Simulation summary

With rev-vdW-DF2, we obtain for subsurface interstitial F under the Si-terminated ZrSi2(021) surface (axes c < a < b, the most weakly bound atom of an adsorbed layer of 4.9 F atoms/nm² (3 per cell), with the others left on the surface, most stable site up to 2.58 Å deep) (remark: metastable, as a structure with another adatom moved lies lower) a F vibrational frequency (lowest of three modes, frozen lattice) of 209 1/cm, a vibrational wavenumber of F in the frozen host (intermediate mode of three) of 243 1/cm and a highest of the three F normal-mode frequencies in a rigid host of 487 1/cm.
Calculations on an additional F atom in a-Ru37Ta37N26 (in one cell, at the most stable site, with nearby atoms Ta 2.21, Ta 2.22, N 2.53, Ta 2.55 Å away) with DFT (r2SCAN) (remark: a learned potential made the glass) yield a F vibrational frequency (frozen host, lowest of three modes) of 238 1/cm, a frequency of the second-lowest of the three fluorine vibrational modes with the host held fixed of 279 1/cm and a highest of the three normal-mode frequencies of fluorine in a rigid host of 344 1/cm.
Calculations on the saddle point for F migration into the Nb(110) surface (1.6 × 10¹⁴ F atoms/cm², between the preferred adsorption site and the preferred site up to 2.15 Å below the surface) with rev-vdW-DF2 yield a lower of the two F vibrational frequencies perpendicular to the path (host atoms fixed) of 383 1/cm and a higher of the two F vibrational frequencies perpendicular to the path (host atoms fixed) of 518 1/cm.